Calculated properties

Crystal	Space group	Theory	Result
Al$_{4}$AuY$_{5}$	P4/mmm	DFT-r2SCAN	real part of the dielectric function at 633 nm -2.9; imaginary dielectric function ε$_{2}$(633 nm) 28
Pa$_{2}$CeTlO$_{8}$	I$\bar{4}$m2	DFT-r2SCAN	calculated E$_{g}$ 0.0 eV
FrAgCu2Cl4	I222	r²SCAN+rVV10	heat of formation -1.0 eV/atom
HgNO2	P21/c	r²SCAN+rVV10	minimum N–O interatomic distance 1.23 Å; minimum Hg–O interatomic distance 2.27 Å
ULiCsCl$_{6}$	P312	r²SCAN+U	convex hull distance ΔE$_{hull}$ 18 meV per atom; density 3.13 g cm⁻³
AgLi$_{4}$Br$_{5}$	P3m1	r²SCAN+rVV10	m* of holes parallel to the (001) plane 1.5 m_e
Mn3Co	Cmcm	DFT-r2SCAN	density 7.21 g cm⁻³
Au$_{4}$SrGe$_{2}$	C2/m	DFT-r2SCAN	ε″ (interband, 0.5 eV) 27; ε″ (interband, 0.75 eV) 31; ε″ (interband, 1 eV) 27; ε″ (interband, 1.25 eV) 32; ε″ (interband, 1.5 eV) 27; ε″ (interband, 2 eV) 22
Al$_{7}$Ag$_{2}$Ca$_{3}$	R$\bar{3}$m	DFT-r2SCAN	calculated E$_{g}$ 0.0 eV
Al$_{2}$FeBr$_{8}$	C2/m	r²SCAN+U+rVV10	m*$_{DOS}$ (electrons) 19 m_e; CB effective density of states at 300 K 2e+21 per cm³; energy distance to the next-lowest conduction band with the same spin orientation 0.15 eV; hole eff. mass 6.3 m_e; m*$_{DOS}$,h 6.3 m_e; effective density of states for holes at T = 300 K 3.9e+20 per cm³
Pd$_{6}$HfSc$_{5}$	Immm	DFT-r2SCAN	mean Bader basin volume V$_{Bader}$ of Sc 11.0 Å^3; mean Bader basin volume V$_{Bader}$ of Hf 13.9 Å^3; mean Bader basin volume V$_{Bader}$ of Pd 24.5 Å^3
CH$_{7}$ClCuN$_{2}$O$_{6}$	Pnma	r²SCAN+rVV10	calculated E$_{g}$ 1.8 eV
V6IrSi	Pm-3	DFT-r2SCAN	reflectivity at 450 nm 63 %; reflectivity at 550 nm 63 %; reflectivity at 633 nm 67 %; reflectivity at 650 nm 68 %
SnRu$_{4}$Hf$_{3}$	Pmmm	DFT-r2SCAN	ε″ (interband, 3 eV) 18; ε″ (interband, 5 eV) 14
CaScS2F	P4/nmm	DFT-r2SCAN	m* of holes parallel to the (001) plane 0.94 m_e; hole mass parallel to the c-axis 30 m_e
C13H16AgBrN2	P-1	r²SCAN+rVV10	minimum C–H interatomic distance 1.07 Å; nearest-neighbour spacing d(C–C) 1.35 Å; minimum C–N interatomic distance 1.35 Å; minimum Ag–C interatomic distance 2.08 Å; minimum Ag–Br interatomic distance 2.54 Å